Calculated properties

At the DFT (r2SCAN) level, Sr2Zn3 in P-3m1 shows an a-axis lattice constant of 4.333 Å, a unit-cell edge length c of 9.140 Å, a crystal density of 4.149 g/cm³ and a ⟨d_NN⟩ of 2.832 Å. At the DFT (r2SCAN) level, Cd4Hg3S6Se in R3m (at 1 GPa) shows an a-axis lattice constant of 4.175 Å, a unit-cell edge length c of 71.54 Å, a crystal density of 6.103 g/cm³, a ⟨d_NN⟩ of 2.546 Å, a smallest first-neighbour distance of cadmium of 2.534 Å and a distance from Cd to its farthest first-shell neighbor of 2.543 Å.